{"compound": "ScZnInO4", "space_group": "Imma", "method": "DFT (r2SCAN)", "frequency of the lowest Γ-point optical mode (negative values denote imaginary frequencies) [cm⁻¹]": 83.67, "average lattice thermal conductivity at 300 K [W/m-K]": 15.20, "direction-averaged lattice contribution to the thermal conductivity at 300 K with every element isotopically pure [W/m-K]": 15.31}